- monoclinic Pb3SnZn2Ba3 (Cm): PET-OMAD-S (machine-learned potential) bulk elastic modulus 27 GPa
- tetragonal K2CsAsO4 (I-42m): DFT-PBEsol bulk elastic modulus 34 GPa
- monoclinic HgZn3Cd6Se2Te8 (Pm): Stillinger-Weber (force field) bulk elastic modulus 48 GPa
- tetragonal SnGeSi4 (I-4m2): PET-OMat-S (machine-learned potential) bulk elastic modulus 70 GPa
- orthorhombic Zn5Sc6Si (Cmmm): DFT-PBEsol bulk elastic modulus 87 GPa
- tetragonal CuZnO2 (P4/mmm): vdW-DF3-opt2 bulk elastic modulus 188 GPa
- monoclinic RuNb2Te4 (C2/m): DFT-PBEsol bulk elastic modulus 102 GPa
- orthorhombic Au8ScHf5 (Amm2): PET-OMAD-S (machine-learned potential) bulk elastic modulus 143 GPa